First-principles data

amorphous indium zinc oxide with an atomic In:Zn ratio of 5:1, O atom (bonded to 3 In and 1 Zn at 2.11 to 2.31 Å), defect-free quenched configuration #5 by DFT (r2SCAN) (remark: such values missed their lab check; a learned potential made the glass) -> quadrupole coupling C_Q of ¹⁷O 3.27 MHz, field-gradient asymmetry η 0.43
amorphous oxide with a metal composition of In:Ga:Zn = 2:3:1, O atom (bonded to 2 In, 1 Ga and 1 Zn at 1.91 to 2.26 Å), defect-free quenched configuration #5 by DFT (r2SCAN) (remark: such values missed their lab check; a learned potential made the glass) -> quadrupole coupling C_Q of ¹⁷O -2.61 MHz, field-gradient asymmetry η 0.59
amorphous gallium zinc oxide with an atomic Ga:Zn ratio of 5:1, O atom (bonded to 2 Ga and 1 Zn at 1.81 to 2.00 Å) (the higher in coupling of 2 such), defect-free quenched configuration #8 by DFT (r2SCAN) (remark: such values missed their lab check; a learned potential made the glass) -> quadrupole coupling C_Q of ¹⁷O 6.13 MHz, field-gradient asymmetry η 0.43
amorphous oxide with a metal composition of In:Ga:Zn = 1:1:2, O atom (bonded to 2 In and 2 Zn; 3.02 Å from the defect) at an O vacancy with one H 3.7 Å away (charge -1; as H on metal; the missing O was bonded to 2 Ga and 1 Zn; the metals nearest to the vacant site are Zn at 1.4 Å, In at 1.9 Å, Zn at 2.3 Å, Ga at 3.0 Å and Zn at 3.3 Å) by HSE06 on r2SCAN geometries (remark: such values missed their lab check; a learned potential made the glass; metals trap two of the electrons, and in HSE06 such forms are almost never as stable as charge +1) -> quadrupole coupling C_Q of ¹⁷O -2.83 MHz
amorphous oxide with a metal composition of In:Ga:Zn = 1:2:1, O atom (bonded to 2 In, 1 Ga and 1 Zn; 2.93 Å from the defect) at interstitial H (charge +1; as a hydroxyl; nearest metals Ga at 2.5 Å, In at 2.7 Å, In at 3.0 Å, Zn at 3.0 Å and Ga at 3.1 Å) by DFT (r2SCAN) (remark: such values missed their lab check; a learned potential made the glass) -> quadrupole coupling C_Q of ¹⁷O -2.10 MHz, field-gradient asymmetry η 0.63
amorphous Ga-Zn oxide (Ga:Zn = 1:1), O atom (bonded to 2 Ga and 1 Zn; 3.15 Å from the defect) at interstitial H (charge -1; as H on metal; nearest metals Zn at 1.7 Å, Zn at 1.8 Å, Ga at 3.0 Å, Ga at 3.1 Å and Ga at 3.1 Å) by DFT (r2SCAN) (remark: such values missed their lab check; a learned potential made the glass; usually not the lowest form at this charge) -> quadrupole coupling C_Q of ¹⁷O 4.83 MHz, field-gradient asymmetry η 0.77
amorphous indium zinc oxide with an atomic In:Zn ratio of 2:1, O atom (bonded to 3 In at 2.04 to 2.17 Å), defect-free quenched configuration #7 by HSE06 on r2SCAN geometries (remark: such values missed their lab check; a learned potential made the glass) -> quadrupole coupling C_Q of ¹⁷O 3.16 MHz
amorphous Ga2O3, O atom (of a hydroxyl; neighbours Ga at 1.87 Å (which has 4 O), Ga at 1.98 Å (5 O); H at 0.983 Å; 0.98 Å from the defect) at interstitial H (charge +1; as a hydroxyl; nearest metals Ga at 2.4 Å, Ga at 2.5 Å, Ga at 2.8 Å, Ga at 3.0 Å and Ga at 3.1 Å) by LAK on r2SCAN geometries (remark: such values missed their lab check; a learned potential made the glass; includes a lasting rearrangement of the glass) -> quadrupole coupling C_Q of ¹⁷O 6.32 MHz, field-gradient asymmetry η 0.84
amorphous In-Ga-Zn oxide (In:Ga:Zn = 4:1:1), O atom (bonded to 2 In and 1 Zn at 1.98 to 2.11 Å), defect-free, quenched sample 7 by DFT (r2SCAN) (remark: such values missed their lab check; a learned potential made the glass) -> quadrupole coupling C_Q of ¹⁷O 5.40 MHz, field-gradient asymmetry η 0.28
amorphous In-Ga-Zn oxide (In:Ga:Zn = 3:2:1), O atom (bonded to 1 In and 2 Ga; 3.73 Å from the defect) at an O vacancy (charge +2; the missing O was bonded to 1 In and 2 Ga; nearest metals In at 2.2 Å, Ga at 2.4 Å, Ga at 3.2 Å, In at 3.7 Å and Ga at 3.8 Å) by DFT (r2SCAN) (remark: such values missed their lab check; a learned potential made the glass) -> quadrupole coupling C_Q of ¹⁷O 5.81 MHz, field-gradient asymmetry η 0.15
amorphous indium gallium oxide with an atomic In:Ga ratio of 1:5, O atom (bonded to 3 Ga; 2.73 Å from the defect) at an O vacancy (charge 0; the missing O was bonded to 3 Ga; nearest metals Ga at 1.5 Å, Ga at 1.6 Å, Ga at 2.1 Å, Ga at 3.3 Å and Ga at 3.4 Å) by HSE06 on r2SCAN geometries (remark: such values missed their lab check; a learned potential made the glass) -> quadrupole coupling C_Q of ¹⁷O 5.62 MHz
amorphous indium gallium oxide with an atomic In:Ga ratio of 2:1, O atom (bonded to 2 In and 1 Ga; to 3 In and 1 Ga without the defect; 2.74 Å from the defect) at interstitial H (charge -1; as H on metal; nearest metals In at 1.8 Å, In at 1.9 Å, In at 2.9 Å, In at 3.0 Å and Ga at 3.7 Å) by DFT (r2SCAN) (remark: such values missed their lab check; a learned potential made the glass; usually not the lowest form at this charge) -> quadrupole coupling C_Q of ¹⁷O 5.64 MHz, field-gradient asymmetry η 0.55
amorphous oxide with a metal composition of In:Ga:Zn = 2:1:2, O atom (bonded to 1 In, 1 Ga and 1 Zn at 1.81 to 2.11 Å), defect-free quenched configuration #6 by DFT (r2SCAN) (remark: such values missed their lab check; a learned potential made the glass) -> quadrupole coupling C_Q of ¹⁷O 4.71 MHz, field-gradient asymmetry η 0.76
amorphous indium gallium oxide with an atomic In:Ga ratio of 1:1, O atom (bonded to 2 In and 2 Ga; 3.32 Å from the defect) at an O vacancy holding one H (charge +1; as H on metal; the missing O was bonded to 1 In and 2 Ga; nearest metals Ga at 1.6 Å, In at 2.1 Å, Ga at 2.1 Å, In at 3.5 Å and Ga at 3.7 Å) by HSE06 on r2SCAN geometries (remark: such values missed their lab check; a learned potential made the glass; the sign means little, as η is near 1) -> quadrupole coupling C_Q of ¹⁷O 2.54 MHz
amorphous In-Ga oxide (In:Ga = 3:1), O atom (bonded to 3 In; 3.67 Å from the defect) at an O vacancy holding one H (charge -1; as H on metal; the missing O was bonded to 3 In and 1 Ga; nearest metals Ga at 1.7 Å, In at 1.9 Å, In at 2.4 Å, In at 2.5 Å and In at 3.6 Å) by HSE06 on r2SCAN geometries (remark: such values missed their lab check; a learned potential made the glass; it may ionize in a larger cell; metals trap two of the electrons, and in HSE06 such forms are almost never as stable as charge +1) -> quadrupole coupling C_Q of ¹⁷O 4.27 MHz
amorphous In-Ga-Zn oxide (In:Ga:Zn = 1:3:2), O atom (bonded to 3 Ga and 1 Zn; 3.87 Å from the defect) at interstitial H (charge +1; as a hydroxyl; nearest metals Zn at 2.2 Å, Zn at 2.4 Å, In at 2.6 Å, Zn at 2.6 Å and Ga at 2.9 Å) by HSE06 on r2SCAN geometries (remark: such values missed their lab check; a learned potential made the glass) -> quadrupole coupling C_Q of ¹⁷O -2.36 MHz
amorphous In-Zn oxide (In:Zn = 1:3), O atom (bonded to 1 In and 3 Zn at 1.97 to 2.09 Å), defect-free, quenched sample 7 by DFT (r2SCAN) (remark: such values missed their lab check; a learned potential made the glass) -> quadrupole coupling C_Q of ¹⁷O 3.53 MHz, field-gradient asymmetry η 0.48
amorphous indium zinc oxide with an atomic In:Zn ratio of 1:2, O atom (bonded to 1 In and 3 Zn at 1.92 to 2.13 Å), defect-free quenched configuration #7 by HSE06 on r2SCAN geometries (remark: such values missed their lab check; a learned potential made the glass) -> quadrupole coupling C_Q of ¹⁷O -1.14 MHz
amorphous indium zinc oxide with an atomic In:Zn ratio of 1:5, O atom (bonded to 4 Zn; 3.11 Å from the defect) at an O vacancy holding one H (charge +1; as H on metal; the missing O was bonded to 4 Zn; nearest metals Zn at 1.9 Å, Zn at 2.0 Å, Zn at 2.1 Å, Zn at 3.1 Å and Zn at 3.1 Å) by DFT (r2SCAN) (remark: such values missed their lab check; a learned potential made the glass) -> quadrupole coupling C_Q of ¹⁷O 3.42 MHz, field-gradient asymmetry η 0.39
amorphous indium zinc oxide with an atomic In:Zn ratio of 1:1, O atom (bonded to 2 In and 2 Zn; 3.09 Å from the defect) at an O vacancy (charge +2; the missing O was bonded to 2 In and 2 Zn; nearest metals Zn at 2.4 Å, In at 2.5 Å, Zn at 2.7 Å, In at 2.8 Å and Zn at 2.9 Å) by HSE06 on r2SCAN geometries (remark: such values missed their lab check; a learned potential made the glass) -> quadrupole coupling C_Q of ¹⁷O 5.40 MHz
amorphous oxide with a metal composition of In:Ga:Zn = 1:3:6, O atom (bonded to 1 Ga and 3 Zn; 3.71 Å from the defect) at an O vacancy with one H 3.6 Å away (charge -1; as H on metal; the missing O was bonded to 4 Zn; the metals nearest to the vacant site are Zn at 1.6 Å, In at 1.6 Å, Zn at 1.9 Å, Zn at 3.3 Å and Zn at 3.5 Å) by HSE06 on r2SCAN geometries (remark: such values missed their lab check; a learned potential made the glass; metals trap two of the electrons, and in HSE06 such forms are almost never as stable as charge +1) -> quadrupole coupling C_Q of ¹⁷O 2.60 MHz
amorphous gallium zinc oxide with an atomic Ga:Zn ratio of 1:5, O atom (bonded to 4 Zn; 2.90 Å from the defect) at an O vacancy holding two H (charge 0; as two H on metals; the missing O was bonded to 1 Ga and 3 Zn; nearest metals Ga at 1.8 Å, Zn at 2.0 Å, Zn at 2.7 Å, Zn at 2.8 Å and Zn at 3.1 Å) by HSE06 on r2SCAN geometries (remark: such values missed their lab check; a learned potential made the glass) -> quadrupole coupling C_Q of ¹⁷O 3.01 MHz
amorphous oxide with a metal composition of In:Ga:Zn = 2:1:1, O atom (bonded to 3 In and 1 Zn; to 2 In and 1 Zn without the defect; 3.20 Å from the defect) at an O vacancy with one H 2.6 Å away (charge -1; as H on metal; the missing O was bonded to 1 In, 1 Ga and 2 Zn; the metals nearest to the vacant site are Ga at 1.6 Å, In at 1.7 Å, Zn at 2.2 Å, Zn at 2.3 Å and Zn at 3.6 Å) by DFT (r2SCAN) (remark: such values missed their lab check; a learned potential made the glass; metals trap two of the electrons, and in HSE06 such forms are almost never as stable as charge +1) -> quadrupole coupling C_Q of ¹⁷O 4.22 MHz, field-gradient asymmetry η 0.58
amorphous oxide with a metal composition of In:Ga:Zn = 2:1:3, O atom (bonded to 2 In and 1 Zn; 2.91 Å from the defect) at interstitial H (charge -1; as H on metal; nearest metals Ga at 1.6 Å, In at 1.9 Å, Zn at 2.7 Å, Zn at 3.0 Å and Ga at 3.2 Å) by HSE06 on r2SCAN geometries (remark: such values missed their lab check; a learned potential made the glass; usually not the lowest form at this charge) -> quadrupole coupling C_Q of ¹⁷O 5.00 MHz